Computed values

When Zr2Se3Te (Cm) is calculated with PBE+D3(BJ), the density of states within about 0.2 eV of the Fermi level is 0.149 states/eV per atom.
When HfZrVN3 (Imm2) (+1% biaxial strain in the (001) plane) is calculated with GGA-PBEsol, the density of states within about 0.2 eV of the Fermi level is 0.465 states/eV per atom, the spin polarisation near the Fermi level is 20.94 %, the largest spin moment on one atom is 1.199 μB, the energy relative to the unstrained cell is 3.100 meV/atom and the mean in-plane stress, positive in tension is 4.821 GPa.
When Mn3CoSi4 (R3) (-3% uniaxial strain along [0001]) is calculated with GGA-PBE, the density of states within about 0.2 eV of the Fermi level is 0.607 states/eV per atom, the spin polarisation near the Fermi level is -19.27 %, the largest spin moment on one atom is 0.662 μB and the uniaxial stress, positive in tension is -10.74 GPa.
We ran LDA on ZrTi2Cr2N5 (R3m) and found that its density of states within about 0.2 eV of the Fermi level is 1.095 states/eV per atom and its largest spin moment on one atom is 0.001 μB.
When WMoGeSi3 (Amm2) (-2.25% uniaxial strain along [010], other dimensions held) is calculated with GGA-PBE (remark: doubtful), the density of states within about 0.2 eV of the Fermi level is 0.114 states/eV per atom.
We ran PBE+D3(BJ) on NbWN2I2 (Cm) and found that its density of states within about 0.2 eV of the Fermi level is 0.322 states/eV per atom.
We ran LAK on L12 SnNi3 (Pm-3m) (remark: doubtful) and found that its density of states within about 0.2 eV of the Fermi level is 0.537 states/eV per atom.
When Hg6Sb3As (R-3m) (on the lattice of Cd6Sb3As) is calculated with r²SCAN+rVV10 (remark: doubtful), the density of states within about 0.2 eV of the Fermi level is 0.397 states/eV per atom.
We ran GGA-PBEsol on Pt3Zn3Sn2 (P-6m2) and found that its density of states within about 0.2 eV of the Fermi level is 0.346 states/eV per atom.
When CuGe2SnO5 (P3m1) is calculated with LDA, the density of states within about 0.2 eV of the Fermi level is 0.282 states/eV per atom.
When VW (I41/amd) is calculated with GGA-PBEsol, the density of states within about 0.2 eV of the Fermi level is 0.909 states/eV per atom.
We ran LDA on WAl (Cmmm) and found that its density of states within about 0.2 eV of the Fermi level is 0.445 states/eV per atom and its mean Fermi velocity is 7.142 10⁵ m/s.
When a two-dimensional structure of WReS4 is calculated with r²SCAN, the density of states within about 0.2 eV of the Fermi level is 0.469 states/eV per atom.
We ran optB88-vdW on Ir4PtNi2Al (R-3m) (on the lattice of Co4PtNi2Al) and found that its density of states within about 0.2 eV of the Fermi level is 1.038 states/eV per atom.
When Ni4GeSi (P-6m2) is calculated with GGA-PBEsol, the density of states within about 0.2 eV of the Fermi level is 0.575 states/eV per atom.
We ran GGA-PBE on Ni3Au3Sn2 (Pm) and found that its density of states within about 0.2 eV of the Fermi level is 0.551 states/eV per atom.
We ran LDA on PbSnPAs (R3m) and found that its density of states within about 0.2 eV of the Fermi level is 0.413 states/eV per atom and its mean Fermi velocity is 6.985 10⁵ m/s.
We ran GGA-PBEsol on LaRu2BiO6 (R32) and found that its density of states within about 0.2 eV of the Fermi level is 0.572 states/eV per atom, its spin polarisation near the Fermi level is -54.13 % and its largest spin moment on one atom is 0.736 μB.
We ran LDA on Sb2Ga2PAs3 (R3m) and found that its density of states within about 0.2 eV of the Fermi level is 0.282 states/eV per atom.
When niobium nitride (Fm-3m) is calculated with LDA, the density of states within about 0.2 eV of the Fermi level is 0.435 states/eV per atom and the mean Fermi velocity is 8.983 10⁵ m/s.
We ran LDA on Cd4SSeTe2 (Pm) and found that its density of states within about 0.2 eV of the Fermi level is 0.289 states/eV per atom.
We ran GGA-PBEsol on Ni3Si (Pm-3m) (at 5 GPa) (remark: doubtful) and found that its density of states within about 0.2 eV of the Fermi level is 0.439 states/eV per atom.
We ran GGA-PBE on titanium arsenide (P63/mmc) (+3% shear strain between [1-100] and [11-20]) and found that its density of states within about 0.2 eV of the Fermi level is 0.432 states/eV per atom.
We ran GGA-PBEsol on hcp magnesium (P63/mmc) (-2% biaxial strain in the (0001) plane) and found that its density of states within about 0.2 eV of the Fermi level is 0.406 states/eV per atom, its mean Fermi velocity is 9.766 10⁵ m/s and its mean in-plane stress, positive in tension is -1.762 GPa.
We ran LDA on BaTaO3 (Pm-3m) (remark: doubtful) and found that its density of states within about 0.2 eV of the Fermi level is 0.222 states/eV per atom.
We ran AM05 on NaCrN2 (I-42d) and found that its density of states within about 0.2 eV of the Fermi level is 0.492 states/eV per atom, its spin polarisation near the Fermi level is 16.77 % and its largest spin moment on one atom is 0.829 μB.
We ran GGA-PBEsol on FePt2Ni (P4/mmm) (+1% biaxial strain in the (110) plane) (remark: doubtful) and found that its density of states within about 0.2 eV of the Fermi level is 0.823 states/eV per atom and its mean Fermi velocity is 3.336 10⁵ m/s.
We ran rSCAN on Ir2PtNiSi4 (Pm) (-2% biaxial strain in the (100) plane) and found that its density of states within about 0.2 eV of the Fermi level is 0.239 states/eV per atom.
We ran LDA (VWN) on AuBi4 (Ccce) (remark: doubtful) and found that its density of states within about 0.2 eV of the Fermi level is 0.376 states/eV per atom.
When GaAlBi2 (P3m1) is calculated with GGA-PBE, the density of states within about 0.2 eV of the Fermi level is 0.038 states/eV per atom.
We ran LDA on MnFeNi6 (Fm-3m) (-2.25% biaxial strain in the (001) plane) and found that its density of states within about 0.2 eV of the Fermi level is 0.884 states/eV per atom, its spin polarisation near the Fermi level is -19.85 % and its largest spin moment on one atom is 3.009 μB.
When La2TaNbN4 (P-6m2) (on the lattice of Sc2TaNbN4) is calculated with GGA-PBE, the density of states within about 0.2 eV of the Fermi level is 0.080 states/eV per atom.